With HSE, we obtain for Cu3Al3Si5P8Se4 in #82 a volume of 20 Å³/atom.